## amorphous SiO₂ with 4.1 F atoms/nm², C atom (bonded to H, N and C; one of 2 alike) of intact adsorbed pyridine, areal coverage of 0.69 per square nanometer
r2SCAN on r2SCAN+rVV10 geometries results
remark: one small patch, and a learned potential made the glass; the surface is metastable, as it has a lower form
Bader atomic charge q(C) in the electronic ground state: 0.56 e
final-state partial charge on C from Bader analysis, including the charge of the core hole: -0.68 e
ΔN_Bader of the adsorbate (core-hole state minus ground state, overestimates charge transfer): 0.10
spread of the C 1s initial-state shifts across like atoms (highest minus lowest): 0.09 eV